Computed values

rev-vdW-DF2 predicts that Ru(cyclo[CCHCHCHCH]) adsorbed on Ru(0001) precovered with 3.9 N per nm² (1.02 nm² cell) (remark: this method missed its lab check on clean surfaces; the layer rearranges into a higher form than its reference, and a lower one may exist; the search may have missed a lower arrangement of the layer; it binds differently on the clean surface) has a weakening of adsorption relative to the clean surface (positive if weaker) of 0.71 eV.

r²SCAN+rVV10//rev-vdW-DF2 predicts that N2H4 on Mo(110) with preadsorbed ethylbenzene (1.7 molecules/nm²) (1.75 nm² cell, PhEt: ethylbenzene) (remark: the same calculation in rev-vdW-DF2 missed its lab check on clean surfaces; the search may have missed a lower arrangement of the layer; the clean surface's cell may differ in width) has a weakening of adsorption relative to the clean surface (positive if weaker) of 0.51 eV.